1. hexagonal Ca₂Ni₁₂As₇ [P6̄], r2SCAN-optimized geometry: r2SCAN + Boltzmann transport with a constant mean free path (remark: this method missed its lab check; the mean Hall coefficient's sign depends on the scattering that is assumed; the bands' parts of the mean Hall coefficient nearly cancel, so unequal scattering could change even its sign; so anisotropic that a polycrystal's value can lie far from the mean) initial slope dρ_H/dB of the ordinary Hall resistivity for B ∥ a at 295 K (negative if electron-like) 0.144 ×10⁻¹⁰ m³/C, 295 K low-field ordinary Hall coefficient (B along c, electrons negative, holes positive) -1.76 ×10⁻¹⁰ m³/C, ordinary RH at 295 K (low-field limit, directional average, negative if electron-like) -0.492 ×10⁻¹⁰ m³/C
2. cubic MgNi₂Sn [Fm3̄m], r2SCAN-optimized geometry: r2SCAN + Boltzmann transport with a constant relaxation time (remark: this method missed its lab check on Hall coefficients for a constant mean free path) ordinary Hall coefficient for ωcτ ≪ 1 at 295 K (RH < 0 for electrons) 0.352 ×10⁻¹⁰ m³/C
3. orthorhombic ZrRhGe [Pnma], r²SCAN meta-GGA geometry, axes labelled c, a, b from longest to shortest: HSE06 + Boltzmann transport with a constant relaxation time (remark: the same calculation in r2SCAN missed its lab check on Hall coefficients for a constant mean free path) initial slope dρ_H/dB of the ordinary Hall resistivity for B ∥ a at 295 K (negative if electron-like) -1.01 ×10⁻¹⁰ m³/C, 295 K ordinary Hall coeff. (low field, B along b, − for electrons, + for holes) 2.17 ×10⁻¹⁰ m³/C, 295 K low-field ordinary Hall coefficient (B along c, electrons negative, holes positive) 0.999 ×10⁻¹⁰ m³/C, ordinary RH at 295 K (low-field limit, directional average, negative if electron-like) 0.720 ×10⁻¹⁰ m³/C
4. orthorhombic ZrMoSi [Pnma], r²SCAN meta-GGA geometry, axes labelled c, a, b from longest to shortest: r2SCAN + Boltzmann transport with a constant relaxation time (remark: this method missed its lab check on Hall coefficients for a constant mean free path; a component's sign depends on the scattering that is assumed) initial slope dρ_H/dB of the ordinary Hall resistivity for B ∥ a at 295 K (negative if electron-like) -0.711 ×10⁻¹⁰ m³/C, 295 K ordinary Hall coeff. (low field, B along b, − for electrons, + for holes) -6.43 ×10⁻¹⁰ m³/C, 295 K low-field ordinary Hall coefficient (B along c, electrons negative, holes positive) 0.635 ×10⁻¹⁰ m³/C, ordinary RH at 295 K (low-field limit, directional average, negative if electron-like) -2.17 ×10⁻¹⁰ m³/C
5. CsCl-type LiHg [Pm3̄m]: RPBE + Boltzmann transport with electron-phonon scattering (remark: the same calculation in r2SCAN missed its lab check on Hall coefficients for a constant mean free path) ordinary Hall coefficient for ωcτ ≪ 1 at 295 K (RH < 0 for electrons) -1.19 ×10⁻¹⁰ m³/C, phonon-limited μH(295 K) 10 cm²/(V s)
6. tetragonal Y₂CdGe₂ [P4/mbm], r2SCAN-optimized geometry: r2SCAN + Boltzmann transport with a constant relaxation time (remark: this method missed its lab check on Hall coefficients for a constant mean free path; a component's sign depends on the scattering that is assumed) initial slope dρ_H/dB of the ordinary Hall resistivity for B ∥ a at 295 K (negative if electron-like) 1.05 ×10⁻¹⁰ m³/C, 295 K low-field ordinary Hall coefficient (B along c, electrons negative, holes positive) 26.9 ×10⁻¹⁰ m³/C, ordinary RH at 295 K (low-field limit, directional average, negative if electron-like) 9.66 ×10⁻¹⁰ m³/C
7. orthorhombic Ca₃Rh₈B₆ [Fmmm], r²SCAN geometry, a < b < c setting: PBEsol + Boltzmann transport with a constant relaxation time (remark: the same calculation in r2SCAN missed its lab check on Hall coefficients for a constant mean free path) initial slope dρ_H/dB of the ordinary Hall resistivity for B ∥ a at 295 K (negative if electron-like) 6.46 ×10⁻¹⁰ m³/C, 295 K ordinary Hall coeff. (low field, B along b, − for electrons, + for holes) 1.74 ×10⁻¹⁰ m³/C, 295 K low-field ordinary Hall coefficient (B along c, electrons negative, holes positive) 3.67 ×10⁻¹⁰ m³/C, ordinary RH at 295 K (low-field limit, directional average, negative if electron-like) 3.96 ×10⁻¹⁰ m³/C
8. orthorhombic La₃Sn₇ [Cmmm], r2SCAN-optimized geometry with lattice parameters a < c < b: r2SCAN with spin–orbit coupling + Boltzmann transport with a constant relaxation time (remark: the same calculation in r2SCAN missed its lab check on Hall coefficients for a constant mean free path) initial slope dρ_H/dB of the ordinary Hall resistivity for B ∥ a at 295 K (negative if electron-like) 4.03 ×10⁻¹⁰ m³/C, 295 K ordinary Hall coeff. (low field, B along b, − for electrons, + for holes) -4.51 ×10⁻¹⁰ m³/C, 295 K low-field ordinary Hall coefficient (B along c, electrons negative, holes positive) 15.3 ×10⁻¹⁰ m³/C, ordinary RH at 295 K (low-field limit, directional average, negative if electron-like) 4.95 ×10⁻¹⁰ m³/C